Computed values

A sheet of MoW<sub>3</sub>S<sub>8</sub> (Cm, monoclinic) (2-layer-thick film) was studied in DFT-LDA (remark: doubtful), where its ionization potential equals 5.5 eV.